{"compound": "SbAs3Se8", "space_group": "Cm", "method": "r2SCAN", "remark": "doubtful: it includes the strain energy of another functional's geometry", "energy of mixing ΔE_mix (reference states: AsSe2 and SbSe2, both in space group C2/m) [meV atom⁻¹]": 6.520}